Q: What does r2SCAN give for an O atom (bonded to 2 In and 2 Zn; to 3 In and 1 Zn without the defect; 2.74 Å from the defect) at interstitial H (charge -1; as a hydroxyl; nearest metals Zn at 2.7 Å, In at 2.8 Å, In at 2.8 Å, In at 2.8 Å and Zn at 2.9 Å) in amorphous indium gallium zinc oxide with an atomic ratio of In:Ga:Zn = 5:1:3 (remark: such values missed their lab check; a learned potential made the glass; it may ionize in a larger cell; metals trap two of the electrons, and in HSE06 such forms are almost never as stable as charge +1; includes a lasting rearrangement of the glass; the sign means little, as η is near 1)?
A: The oxygen-17 quadrupolar coupling C_Q is -1.74 MHz and the electric field gradient asymmetry parameter is 0.99.

Task: estimate the r²SCAN+rVV10 result for O adsorbed on clean Ru(0001), coverage 23.8 nm⁻² (0.76 nm² cell) (remark: a rebuilt layer, which a real surface needn't reach; r2SCAN+rVV10's magnetism here may be an artefact).
Answer: initial mean Bader charge on lifted surface Ru with 5 bonds to added O -0.06 e, mean q_Bader(Ru) after modification, lifted surface Ru bonded to 5 added O atoms 1.89 e, pre-modification mean bond distance of intact back bonds to Ru for lifted surface Ru coordinated by 5 added O 2.697 Å and mean interatomic distance r(Ru–Ru) in the intact back bonds once the surface is modified, for a lifted surface Ru with 5 added O attached 2.869 Å